Task: estimate the r2SCAN result for a Ga atom (bonded to 4 O; 3.10 Å from the defect) at interstitial H (charge +1; as a hydroxyl; nearest metals Ga at 2.2 Å, Zn at 2.3 Å, Zn at 2.4 Å, In at 3.1 Å and Ga at 3.1 Å) in low-density amorphous structure of InGaZnO₄ at 4.75 grams per cubic centimetre (remark: not checked against measurements; a learned potential made the glass; includes a lasting rearrangement of the glass; without the cell's charged background, about 0.2 eV higher per unit of positive charge; with the core hole its sign may differ).
Answer: Ga 1s binding energy shift without final-state effects, relative to the Ga average in the defect-free film -0.03 eV and initial-state ΔBE(Ga 1s) vs. the same atom without the defect -0.09 eV